Simulation summary

HfNb3 (Cmcm) / r2SCAN meta-GGA / absorption of a small sphere in water (400 to 700 nm): 16 μm²/μm³ / absorption of a small sphere in water (700 to 1350 nm): 3.1 μm²/μm³
trigonal BiLiSnTe3 (P3m1, No. 156) / r2SCAN+rVV10 shifted to the HSE06 gap / refractive index at 589 nm (across c): 7.27 / refractive index at 589 nm (along c): 7.16
hexagonal La6PtSb2 (P-62m, No. 189) / r2SCAN+rVV10 / states at the Fermi level per eV per atom of its element (La 5d): 0.80 / states at the Fermi level per eV per atom of its element (La 4f): 0.080 / states at the Fermi level per eV per atom of its element (Pt 5d): 0.098 / states at the Fermi level per eV per atom of its element (Sb 5s): 0.014 / states at the Fermi level per eV per atom of its element (Sb 5p): 0.12
monoclinic FrMn2O18P6 (C2/m, No. 12) / r2SCAN+U / states at the Fermi level: 0.099 per eV per atom